[r2SCAN] Ta6Nb5Pt (space group Immm): colour CIELAB (L*) = 81, colour CIELAB (a*) = 2, colour CIELAB (b*) = 5, colour CIELAB (C*) = 5
[r2SCAN] SrRuO3 (space group #194): colour CIELAB (L*) = 47, colour CIELAB (a*) = 6, colour CIELAB (b*) = 3, colour CIELAB (C*) = 7